DFT results

Calculations on a slab model of the antipolar orthorhombic Pbca ZrO2 (001) surface (free-standing, 6 cation layers) (bare slab, lateral cell dimensions optimized, areas based on the original cut, indices in the 10.1 × 5.3 × 5.1 Å basis) with one-shot HSE06 on r2SCAN+rVV10 orbitals and geometries (remark: this method missed its lab check; the k-mesh can miss a band edge) yield an ionisation energy from the bulk band edge (mean of both faces) of 7.94 eV.
Calculations on a free-standing (011) film of 8 cation layers cut from monoclinic (P21/c) HfO2 (with 3 NH3 taken up on each face per 37 Å² cell) with one-shot HSE06 on r2SCAN+rVV10 orbitals and geometries (remark: this method missed its lab check; sensitive to the arrangement of H; the k-mesh can miss a band edge) yield an IE from the bulk valence band edge (higher-E_vac face) of 5.16 eV and an ionisation energy I from bulk E_v at the face with lower E_vac of 5.05 eV.
With one-shot HSE06 on r2SCAN+rVV10 orbitals and geometries, we obtain for a (0001)-cut slab of B4 (wurtzite, P63mc) GaN with 10 cationic layers and vacuum on both sides (OH⁻/H⁺ adsorbed on the positive/negative polar surface, 3 of each per 2×2 supercell of area 35 Å²) (remark: not checked against measurements; sensitive to the arrangement of H; the k-mesh can miss a band edge) an ionization potential (IP) on the positive-polarization side of 7.49 eV, an ionization energy of the negative polar surface of 4.41 eV, an electron affinity (positive polarization face) of 4.65 eV, an electron affinity of the negative polar surface of 1.57 eV and a calculated energy band gap (counting any surface states) of 2.85 eV.
Calculations on a slab model of the antipolar orthorhombic Pbca Hf0.5Zr0.5O2 (001) surface (free-standing, 5 cation layers) (pristine surface, alternating planes of hafnium and zirconium, indexed using lattice parameters 10.0, 5.2 and 5.1 Å) with r2SCAN+rVV10 (remark: not checked against measurements; the k-mesh can miss a band edge) yield an E_vac − E_VBM averaged over both surfaces of 7.06 eV, an E_vac − E_CBM averaged over both faces of 3.09 eV and a calculated energy band gap (counting any surface states) of 3.97 eV.
Calculations on a freestanding anatase (I41/amd) TiO2 (101) slab with 4 cation layers (peroxo groups on both faces, from 2 extra O on each per 39 Å², 2×1 cell) with r2SCAN+rVV10 (remark: not checked against measurements; the k-mesh can miss a band edge) yield an E_vac − E_VBM averaged over both surfaces of 7.33 eV, an E_vac − E_CBM averaged over both faces of 4.81 eV and a calculated energy band gap (counting any surface states) of 2.51 eV.
Calculations on a free-standing (0001) film of 4 cation layers cut from layered hexagonal (P63/mmc) AlN (indexing cell: 3.3 × 3.3 × 4.1 Å, adsorbates: none) with HSE06 on r2SCAN+rVV10 geometries (remark: not checked against measurements; the k-mesh can miss a band edge) yield an E_vac − E_VBM averaged over both surfaces of 6.27 eV, an E_vac − E_CBM averaged over both faces of 1.50 eV and a calculated energy band gap (counting any surface states) of 4.77 eV.
Calculations on an isolated slab of 6 cation layers cleaved from bulk rutile SnO2 (P42/mnm) along the (100) plane (2 adsorbed HCl per face in a 2×1 cell (30 Å²)) with one-shot HSE06 on r2SCAN+rVV10 orbitals and geometries (remark: this method missed its lab check; sensitive to the arrangement of H; the k-mesh can miss a band edge) yield an ionisation energy from the bulk band edge (mean of both faces) of 9.21 eV.
Calculations on a free-standing θ-Al2O3(100) slab (C2/m) with 3 cation layers (indexing cell: 11.8 × 2.9 × 5.6 Å, adsorbates: none) with one-shot HSE06 on r2SCAN+rVV10 orbitals and geometries (remark: not checked against measurements; the k-mesh can miss a band edge) yield an ionisation energy on the higher-vacuum-level side of 9.37 eV, an IP (surface with the lower vacuum level) of 6.73 eV, an EA (higher-vacuum-level surface) of 4.50 eV, an electron affinity (EA) on the lower-vacuum-level side of 1.85 eV and a calculated energy band gap (counting any surface states) of 4.87 eV.
Calculations on a free-standing rock-salt (Fm-3m) MgO(100) slab with 8 cation layers (1:1 replacement of oxygen by NH, 2 per side in a 35 Å² (2×2) cell) with r2SCAN+rVV10 (remark: not checked against measurements; sensitive to the arrangement of H; the k-mesh can miss a band edge) yield an E_vac − E_VBM averaged over both surfaces of 4.28 eV, an E_vac − E_CBM averaged over both faces of 1.04 eV and a calculated energy band gap (counting any surface states) of 3.24 eV.
With one-shot HSE06 on r2SCAN+rVV10 orbitals and geometries, we obtain for a free-standing HfO2 slab (parent phase: monoclinic P21/c, orientation: (-111), cation layers: 6) (neodymium doping in the innermost layers, 2 Nd in place of Hf plus 1 O vacancy per 44 Å², bare surfaces) (remark: not checked against measurements; the k-mesh can miss a band edge; 4f levels left out) an ionisation energy on the higher-vacuum-level side of 7.58 eV, an IP (surface with the lower vacuum level) of 7.14 eV, an EA (higher-vacuum-level surface) of 2.82 eV, an electron affinity (EA) on the lower-vacuum-level side of 2.38 eV and a calculated energy band gap (counting any surface states) of 4.76 eV.
With one-shot HSE06 on r2SCAN+rVV10 orbitals and geometries, we obtain for a free-standing (100) film of 6 cation layers cut from rutile (P42/mnm) GeO2 (bare) (remark: this method missed its lab check; the k-mesh can miss a band edge) an ionisation energy from the bulk band edge (mean of both faces) of 9.55 eV.
With r2SCAN+rVV10, we obtain for a (11-20)-cut slab of B4 (wurtzite, P63mc) ZnO with 10 cationic layers and vacuum on both sides (3 H2O(ads) per side per cell, cell area 29 Å²) (remark: not checked against measurements; some molecules are loosely bound and turn easily; sensitive to the arrangement of H; the k-mesh can miss a band edge) an E_vac − E_VBM averaged over both surfaces of 5.45 eV, an E_vac − E_CBM averaged over both faces of 3.87 eV and a calculated energy band gap (counting any surface states) of 1.58 eV.